Calculated properties

At the r2SCAN+rVV10//rev-vdW-DF2 level, the reaction Ni(EtCp)2(g) + 2 SiH2I2(g) → NiSi2(s) + 2 cyclo[C(CHCH3)CHCHCHCH](g) + 3 H2(g) + 2 I2(g) (remark: this method missed its lab check, putting depositions too far uphill) shows an electronic reaction energy ΔE_r of 3.63 eV, a Gibbs free energy change at 200 °C for gaseous reactants and products each at 1 bar of 0.95 eV, a Gibbs free energy change at 300 °C for gaseous reactants and products each at 1 bar of 0.47 eV and a Gibbs free energy change at 400 °C for gaseous reactants and products each at 1 bar of -0.01 eV.